When trigonal As$_{2}$CrO$_{6}$ (space group P$\bar{3}$1m) is calculated with r2SCAN, the calculated band gap E$_{g}$ is 0.00 eV.

We ran r2SCAN on a (001) slab of tetragonal CaMoO$_{4}$ (calcium molybdenum oxide) (space group I4$_{1}$/a) (film thickness 11.1 Å) and found that its γ$_{surf}$ is 0.56 J/m2.

We ran PBE on cubic aluminium arsenide(110) (film thickness 6.1 Å) and found that its mean NN distance is 2.466 angstrom, its film thickness (nucleus to nucleus) is 4.503 angstrom and its separation of the closest pair of atoms is 2.451 angstrom.

When a sheet of Mo2S3Se (space group C2/m) (2 layers) is calculated with MACE-MPA-0+D3(BJ) (machine-learned potential), the energy of cleavage is 0.56 J/m2.

We ran PBE on the point defect Ta$_{\mathrm{P}}$ (q = 0) in tetragonal NbO$_{10}$P$_{2}$Ta (space group P4mm) (28-atom cell, μ$_{i}$ = μ$_{i}$(pure element)) (remark: doubtful) and found that its formation energy E$_{f}$ is -0.70 eV.

When monoclinic Ge$_{4}$NbRe (space group C2/m) is calculated with PBEsol, the density of states within about 0.2 eV of the Fermi energy is 0.322 states/eV per atom.

When CdHgZn2SeS3 (space group Pm) is calculated with LDA, the m$_{h}$* (harmonic average over directions) is 0.154 m_e and the mixing enthalpy with respect to Pm CdHgZn$_{2}$S$_{4}$ and Pm CdHgZn$_{2}$Se$_{4}$ is 16.34 meV atom⁻¹.

When the (11-20) surface of AlB2P2As (space group P3m1) (6.7 Å film) is calculated with r2SCAN, the EA is 4.68 eV.